When near-interface oxygen vacancy in a-SiO2/a-InGaZnO4 (3.0 Å into the amorphous SiO2 from interface 2, at a site bonded to 2 Si) is calculated with hybrid DFT (HSE06) (remark: one site in one model; one charge is only metastable; not converged with the cell's size; this method missed its lab check; includes rebonding), the mass-weighted structural difference between the equilibrium geometries in charge states +2 and 0 is 21.0 amu^½ Å. When beryllium at an interstitial site (Be(i)) in Si (net spin 1 μB at charge +1 and 0 μB at charge 0, in a metastable form at charge 0) is calculated with DD-r2SCAN, the generalised configuration coordinate offset ΔQ between the +1 and 0 charge states is 0.77 amu^½ Å and the largest shift in atomic position between the relaxed +1 and 0 charge states is 0.04 Å.